{"compound": "gas-phase abstraction Cu(CH3NC(CH3)NCH3) + H → Cu(CH3NC(CH3)NCH2) + H2", "system": "Me-amd: N,N'-dimethylacetamidinate", "method": "transition-state theory with Eckart tunneling on ωB97M-V//ωB97X-D3(BJ)", "remark": "not checked against measurements; in ωB97M-V at 300 °C it's limited by collisions, so only an upper bound; overstated, as the saddle lies below the reactants", "decadic logarithm of the reaction rate constant in cm³ per molecule per second at 100 °C in the high-pressure limit": -8.7, "decadic logarithm of the reaction rate constant in cm³ per molecule per second at 200 °C in the high-pressure limit": -8.6, "decadic logarithm of the reaction rate constant in cm³ per molecule per second at 300 °C in the high-pressure limit": -8.6, "decadic logarithm of the reaction rate constant in cm³ per molecule per second at 400 °C in the high-pressure limit": -8.5}
{"compound": "reaction of WBr5 with H2O2 to form W(OOH)Br4 and HBr in the gas phase", "method": "transition-state theory with Eckart tunneling on r2SCAN-D4//ωB97X-D3(BJ)", "remark": "the same calculation in ωB97M-V missed its lab check on rates; strong spin-orbit coupling is left out", "decadic logarithm of the reaction rate constant in cm³ per molecule per second at 100 °C in the high-pressure limit": -14.8, "decadic logarithm of the reaction rate constant in cm³ per molecule per second at 200 °C in the high-pressure limit": -14.8, "decadic logarithm of the reaction rate constant in cm³ per molecule per second at 300 °C in the high-pressure limit": -14.7, "decadic logarithm of the reaction rate constant in cm³ per molecule per second at 400 °C in the high-pressure limit": -14.6}
{"compound": "SiBr3 + GeH3Br abstraction channel of the gas-phase SiBr4 + GeH3 reaction", "method": "transition-state theory with Eckart tunneling on r2SCAN-D4//ωB97X-D3(BJ)", "decadic logarithm of the reaction rate constant in cm³ per molecule per second at 100 °C in the high-pressure limit": -16.0, "decadic logarithm of the reaction rate constant in cm³ per molecule per second at 200 °C in the high-pressure limit": -15.4, "decadic logarithm of the reaction rate constant in cm³ per molecule per second at 300 °C in the high-pressure limit": -15.0, "decadic logarithm of the reaction rate constant in cm³ per molecule per second at 400 °C in the high-pressure limit": -14.7}
{"compound": "gas-phase protolysis Co(EtCp)2 + HCOOH → Co(EtCp)(HCOO) + EtCpH", "system": "EtCpH: 1-ethylcyclopentadiene", "method": "transition-state theory with Eckart tunneling on ωB97M-V//ωB97X-D3(BJ)", "remark": "this method missed its lab check on rates; needs a change of spin, so may be far slower; another path, which needs no crossing of spins, may set the rate", "log₁₀(k_∞/cm³ molecule⁻¹ s⁻¹) at 100 °C for the quartet pathway": -20.4, "log₁₀(k_∞/cm³ molecule⁻¹ s⁻¹) at 200 °C for the quartet pathway": -19.1, "log₁₀(k_∞/cm³ molecule⁻¹ s⁻¹) at 300 °C for the quartet pathway": -18.3, "log₁₀(k_∞/cm³ molecule⁻¹ s⁻¹) at 400 °C for the quartet pathway": -17.6}